Computed values

Calculations on LaCu₂Si₃ [P6/mmm] with LDA yield a lowest optical-branch frequency at the BZ center (negative for an imaginary mode) of 111.5 cm⁻¹.

Calculations on ReIr₅ [Cmmm] with HSEsol yield an incompressibility of 421 GPa.

With r2SCAN+rVV10, we obtain for Ru₂AlSi₂ [P-3m1] a near-Fermi-level density of states (DOS, window half-width ≈ 0.2 eV) of 0.559 states/eV per atom.

With Stillinger-Weber (force field), we obtain for CdZn₅Te₆ [R3m] an elastic constant C44 of 17.58 GPa, a Hill-averaged Poisson ratio of 0.322, a longitudinal sound velocity vl (polycrystalline) of 3.685 km s⁻¹, a transverse acoustic velocity vT in polycrystalline form of 1.888 km s⁻¹ and a θD from elastic constants of 204.3 K.